DFT results

| Crystal | Symmetry | Case | Method | Electron affinity [eV] |
|---|---|---|---|---|
| ordered GeS$_{0.5}$Te$_{0.5}$ (11$\bar{2}$0) surface | R3m, no. 160 | 6.0 Å thick | PBEsol | 4.25 |